First-principles data

When NaRhTeO6 in P-31c is calculated with HSE, the calculated bandgap is 1.20 eV.
When La8In2Bi in #12 is calculated with r²SCAN, the magnitude of e²qQ/h at the Bi site is 96.6 MHz and the maximum bismuth nuclear quadrupole resonance (NQR) frequency is 15.0 MHz.
When ThV2O6(SeO3) in Pbcm is calculated with r²SCAN, the calculated minimum direct band gap with spin-orbit coupling is 2.57 eV.
When Ca2ZnSn3 in #194 is calculated with r²SCAN, the volume-normalized absorption cross section of a small nanosphere in water (400–700 nm) is 9.4 μm²/μm³ and the volume-normalized absorption cross section of a small nanosphere in water (700–1350 nm) is 1.7 μm²/μm³.